formula	symmetry	theory	extinction ratio of the wire-grid polariser at a wavelength of 248 nm [dB]	wire-grid polarizer transmittance at 248 nm [%]
Fe1 Ge1 Sc1	No. 189	Meep, on r2SCAN	31.7	45
Hf6 N2 O1	No. 162	Meep, on r2SCAN	31.3	44
Co1 Ga1 Ti1	No. 189	Meep, on r2SCAN	26.3	47
Ge1 In1 Pd4	No. 26	Meep, on r2SCAN	24.1	44